Calculated properties

Task: estimate the HSE06 result for Ba2SrAl2MoO9 (P-3m1) (remark: doubtful: it includes the strain energy of another functional's geometry).
Answer: formation energy referenced to the P-3m1 phases of Sr3Al2MoO9 and Ba3Al2MoO9 6.065 meV/atom